{"formula": "rhombohedral Ga5P4Bi", "sg": "R3m, #160", "xc": "r²SCAN", "remark": "without LO-TO splitting", "top zone-centre optical mode [cm⁻¹]": 369}
{"formula": "NiCoO2", "sg": "R-3m", "case": "+3.6% biaxial strain in the (0001) plane", "xc": "r²SCAN", "remark": "without LO-TO splitting", "top zone-centre optical mode [cm⁻¹]": 742}